1. Ru (P6_3/mmc), brittle cleavage along a (0001) sheet of In solutes occupying Ru lattice sites, In at the cleaved surface after relaxation, In areal density 3.95 nm⁻², i.e. 1 per 4 in-plane primitive cells, uncharged cell, interlayer spacing 2.13 Å at the cut: r2SCAN meta-GGA (remark: r2SCAN probably overstates the clean faces' magnetism) Bader charge on In 0.43 e, shortest indium-ruthenium distance 2.794 Å, height h_In above the highest host surface atom 0.70 Å
2. H abstraction, Mo((CH3)3CN)2(N(CH3)2)2(ads) → Mo(CH3C(CH2)(CH3)N)((CH3)3CN)(N(CH3)2)2(ads) + H(ads), on Mo(321) with 16.2 B atoms/nm² preadsorbed, supercell area of 1.67 nm²: RPBE//rev-vdW-DF2 (remark: an adsorbed state may be short-lived; the barrier may be far too high, as the path may not begin at the reactant's lowest pose) activation energy from the adsorbed reactant 1.22 eV
3. (010)-oriented β-Ga2O3 with a hydroxylated surface (terminal OH: 5.8 × 10¹⁴ cm⁻², bridging OH: 5.8 × 10¹⁴ cm⁻²), Cl atom (in AlCl2; bonded to Al) of the adsorbed product of the step O-H* + AlCl3 → O-AlCl2* + HCl, surface coverage 0.73 nm⁻²: r2SCAN ΔSCF on r2SCAN+rVV10 geometries (remark: not checked against measurements; the product may have lower forms) Cl 2p3/2 BE shift (reference: Cl attached to Al in AlCl3 vapor) -3.09 eV, initial-state component of the Cl 2p3/2 binding energy shift with respect to Cl bound to Al in gaseous AlCl3 -2.07 eV, final-state contribution to the Cl 2p3/2 core-level shift relative to Cl bonded to Al in gas-phase AlCl3 -1.02 eV
4. baddeleyite (ZrO2), La substituting for Zr, total spin moment of 3 μB in the +2 charge state and 2 μB in the +1 charge state: DD-r2SCAN (remark: the same atoms are lower as another defect; such values missed their lab check) classical (Franck-Condon) emission energy for radiative electron capture at charge +2 3.92 eV
5. amorphous In-Ga oxide (In:Ga = 1:2), O atom (bonded to 1 In and 2 Ga at 1.84 to 2.09 Å), defect-free, quenched sample 4: r2SCAN with semicore states (remark: such values missed their lab check; a learned potential made the glass) ¹⁷O NMR quadrupolar coupling parameter C_Q 4.87 MHz
6. wurtzite GaN (P63mc), Fe on Ga's site next to a vacancy of N, net spin 4 μB at charge 0 and 3 μB at charge -1: DD-r2SCAN ΔQ in the one-dimensional configuration coordinate diagram (0/-1) 3.40 amu^½ Å, peak atomic displacement for the 0/-1 charge-state pair 0.37 Å
7. rhombohedral LaAlO3 (R-3c), Sb substituting for Al, lowest-energy configuration for each charge state: HSE06 hybrid DFT (remark: rough, as the host's stress is far from linear; not checked against measurements) relaxation volume in charge state 0 23.4 Å^3, formation energy sensitivity to equibiaxial tensile strain in the (001) plane for the defect with charge 0, ∂E_form/∂ε -653 meV/%, strain coefficient of the formation energy for uniaxial stress along [100], tension positive, charge state q = 0 -144 meV/%
8. the aqueous cleavage of the Al-O bond of Al(OH)F(H2O)-OAl(OH)2(H2O) (a cluster model of Al2O3) by acid hydrolysis with H3O⁺, 3 further explicit waters, etchant at 1 mol/L, hydrolysis: ωB97M-V/SMD//B3LYP-D4 (remark: this method missed its lab check; includes the metal's uptake of water; the metal may hold too few waters; forms with a further bridge, which can be much lower, were left out) relative electronic energy of the product complex (separated reactants set to zero) -124.5 kJ mol⁻¹
9. SiHCl2 on the Si-terminated tetragonal MoSi2(112) surface at an initial I coverage of 5.6 atoms/nm², supercell area of 1.24 nm²: rev-vdW-DF2 (remark: the surface itself rearranges; the layer rearranges into a higher form than its reference, and a lower one may exist; the search may have missed a lower arrangement of the layer) shortest bond from adsorbate Si to surface Si 2.37 Å, Cl-Si bond length of the adsorbed species 2.08 Å, Si-H bond length of the adsorbed species 1.49 Å
10. zinc-blende GaP (F-43m), Mg on Ga's site next to a vacancy of Ga, charge -2, atom: P with 2 Ga at 2.40 to 2.41 Å, 1 P at 2.42 Å and 1 Mg at 2.69 Å, 1.8 Å from the defect: r2SCAN ΔSCF (remark: such values missed their lab check, which had only other elements; one k-point can split like atoms by about 0.3 eV) initial-state P 2p binding-energy shift with respect to the pristine crystal -0.11 eV
11. bond-breaking step H2O2* → OOH* + hydrogen adatom on iridium (111) with a preadsorbed CH2CHCH2 density of 2.9 nm⁻², supercell area of 1.03 nm²: harmonic transition-state theory on rev-vdW-DF2 (remark: this method missed its lab check on clean surfaces' barriers) log₁₀ of the forward rate constant kf (s⁻¹) at 200 °C 9.0, log₁₀ of the forward rate constant kf (s⁻¹) at 300 °C 9.5, log₁₀ of the forward rate constant kf (s⁻¹) at 400 °C 9.8
12. ferroelectric LiTaO3, Be substituting for Ta: r2SCAN meta-GGA (remark: this charge state isn't settled) minimum Be–O interatomic distance in charge state 0 1.59 Å, magnitude of the Be displacement from its lattice site for defect charge 0 0.82 Å, minimum Be–O interatomic distance in charge state -3 1.58 Å, magnitude of the Be displacement from its lattice site for defect charge -3 0.84 Å
13. a-InGaZnO4 (low density, 5.53 g/cc), O atom (of a hydroxyl; neighbours Zn at 1.96 Å (which has 5 O), Zn at 2.11 Å (5 O), In at 2.26 Å (5 O); H at 0.974 Å; 0.97 Å from the defect) at interstitial H (charge +1; as a hydroxyl; nearest metals Zn at 2.3 Å, Zn at 2.4 Å, In at 2.5 Å, Ga at 2.7 Å and Ga at 3.4 Å), 1 eV line broadening, absolute energy scale set by the measured peak of ZnO: r2SCAN with a full core hole (remark: not checked against measurements; a learned potential made the glass) O K-edge absorption cross section at the 1st of 2 peaks 1.83 Mb, O K-edge absorption cross section at the 2nd of 2 peaks 0.89 Mb
14. zinc-blende InP (F-43m), Be on In's site next to P on In's site, in its lowest form at each charge: HSE06 hybrid DFT defect level E(0/-1) − Ev, hydrostatic strain with ΔV/V₀ = -1.5% 1.268 eV, defect level E(0/-1) − Ev, hydrostatic strain with ΔV/V₀ = +1.5% 1.230 eV, Ev-referenced 0/-1 charge-state transition energy at -2% biaxial strain in the (001) plane, most favourable orientation 1.145 eV, Ev-referenced 0/-1 charge-state transition energy at +2% biaxial strain in the (001) plane, most favourable orientation 1.035 eV, thermodynamic transition level (0/-1) relative to the valence band maximum, uniaxial stress along [110] giving -1% strain, energetically preferred orientation 1.178 eV, thermodynamic transition level (0/-1) relative to the valence band maximum, uniaxial stress along [110] giving +1% strain, energetically preferred orientation 1.159 eV
15. shorted capacitor of wurtzite Al0.67Sc0.33N (0001) on Pt(111) and under Nb-ended NbN(111), 8 cation planes thick, ordered alloy with zigzag chains of the rarer cation, fcc Pt and rock-salt NbN strained to fit the film, abrupt single-domain model, polarized toward the top interface, at the interface that the polarization points toward: r2SCAN+rVV10 (remark: not checked against measurements; the top electrode is strained by up to 5.0%) distance along the interface normal from the film's last cations to the 1st electrode layer 2.27 Å, intralayer buckling of the electrode's 1st layer 0.29 Å, Bader charge per unit area of the electrode half nearer the interface 1.39 e/nm², average Bader charge of the film's outermost N atoms -2.23 e, z(outermost N) − z(outermost cations) in the film (z pointing outward) -0.32 Å
16. Si2 Ti1 (Fddd), I interstitial, I kicks out one Si and occupies its site, HI and H2 partial pressures of 1 bar each, neglecting compound formation: r2SCAN+rVV10 on rescaled r2SCAN geometries (remark: not checked against measurements; the small cell strains the interstitial, raising its energy) common logarithm of the equilibrium I-to-host atom ratio in solid solution at 100 °C -69.5, common logarithm of the equilibrium I-to-host atom ratio in solid solution at 400 °C -41.1, common logarithm of the equilibrium I-to-host atom ratio in solid solution at 800 °C -27.8
17. Hf1 O4 Zr1 (Pc), defect pair of Si substituting for Hf and Mg substituting for Hf, polar orthorhombic phase, Hf and Zr in alternate (001) planes, charge -2, C1 symmetry, local vibrational mode: the highest of 3, mainly a stretch of O-Si: HSE06 at r2SCAN's lattice (remark: its lab check passed, but had no case like this) harmonic wavenumber ν̃ 1006 1/cm
18. bare wurtzite ZnO(10-10), ordered monolayer of the amine C18H39N (R-NH2 → RNH2*, R = octadecyl), packing density 2.98 molecules/nm², 1 per supercell: r2SCAN+rVV10 on rev-vdW-DF2 geometries (remark: not checked against measurements) reaction energy per molecule relative to the uncoated surface and gas-phase molecules (negative = favorable) -3.05 eV
19. OH-covered monoclinic HfO2(-111) (2.3 terminal OH nm⁻², 2.3 bridging OH nm⁻²), band of the bend of OH bonded to two Hf (mixed with the Si-O stretch of O bonded to Hf and Si; the higher in wavenumber of 2 such; one mode per cell) at the reacting site after the step O-H* + SiMe3Cl → O-SiMe3* + HCl, 1.3 nm² surface cell: DFT (PBEsol) (remark: not checked against measurements; the product may have lower forms; rough, from few k-points) in-plane IR intensity per cell (x + y) 120 km/mol
20. unsupported orthorhombic GeO2(001) film (α-PbO2 type, Pbcn, 8 cation layers), clean slab, indexed to a 4.3 × 5.3 × 4.8 Å bulk cell: r2SCAN+rVV10 (remark: not checked against measurements; the k-mesh can miss a band edge) ionisation energy I (mean of top and bottom faces) 9.10 eV, Eea averaged over the two sides 6.04 eV, computed Eg (counting any surface states) 3.06 eV
21. In2O3 with an amorphous structure, In atom (neighbours O at 2.10, 2.19, 2.20 and 2.39 Å; H at 1.75 Å; nearest metal In at 3.41 Å; 1.75 Å from the defect) at an O vacancy with one H 2.8 Å away (charge -1; as H on metal; the missing O was bonded to 4 In; the metals nearest to the vacant site are In at 1.8 Å, In at 2.1 Å, In at 2.1 Å, In at 2.6 Å and In at 3.7 Å): r2SCAN meta-GGA (remark: not checked against measurements; a learned potential made the glass; it may ionize in a larger cell; metals trap two of the electrons, and in HSE06 such forms are almost never as stable as charge +1; without the cell's charged background, about 0.2 eV higher per unit of positive charge; with the core hole its sign may differ) initial-state indium 1s core-electron binding energy minus its mean value in the film without defects 0.15 eV, initial-state chemical shift of the In 1s XPS binding energy from the same atom's defect-free value -0.16 eV
22. hydroxylated α-cristobalite SiO2(101) (single silanols, 4.9 OH/nm²), band of the free O-H stretch of weakly hydrogen-bonded OH2 bonded to Y (one mode per cell) at the reacting site after the step Y-O-H* + HfCl4 → Y-O-HfCl3* + HCl (earlier: YCp3 binds at O-H and loses Cp as CpH, then H2O replaces the grafted group's Cp with OH, releasing CpH (twice)), 1.6 nm² surface cell: r2SCAN+rVV10 (remark: one OH had gained or lost an atom beforehand, which the equation doesn't show; the product may have lower forms) d_avg of the bonds involved in the stretching mode 0.966 Å, k∥ (Cartesian, interatomic, along the bond) 47.8 eV/Å²
23. bilayer of GaSe-type GaInS2 (S-Ga-In-S from the bottom) on ZrS2 in AbC AccA stacking, sites labeled bottom to top, uppercase for anions and lowercase for cations, strained to the same lattice parameter: DFT-LDA (remark: not checked against measurements) valence band maximum with respect to the top-surface vacuum level -6.656 eV, CBM energy referenced to the top-surface vacuum level -5.916 eV
24. Al2 As1 Sb1 (P-4m2), B substituting for As, chemically ordered alloy: HSE06 hybrid DFT (remark: spin-orbit coupling matters here, and is left out; may be too deep) (0/-1) acceptor level above the valence band 0.26 eV, (0/-1) acceptor level below the conduction band 1.08 eV, (-1/-2) double acceptor level above the valence band 0.50 eV, (-1/-2) double acceptor level below the conduction band 0.84 eV